Computed values

crystal, space group, case, theory, remark, result
orthorhombic palladium nickel silicide (PdNiSi2), Pmn2_1, "(100) face, film 8.5 angstroms in thickness", PBE, doubtful: it includes the strain energy of another functional's geometry, surface energy σ 1.70 J/m^2
δ-AuSn, P63/mmc, "(10-10) surface, 11.5 Å film", PET-MAD-S 1.6 (machine-learned potential), -, surface energy σ 0.70 J/m^2
MoReS3Te, P3m1, -, PBEsol, -, D(E) averaged from about 0.4 eV below to about 0.4 eV above E_F 0.325 states/eV per atom
monoclinic lead tin sulfide (Pb3Sn2S5), C2/m, "(010) face, film 8.8 angstroms in thickness", PBEsol, -, calculated smallest direct gap 0.519 eV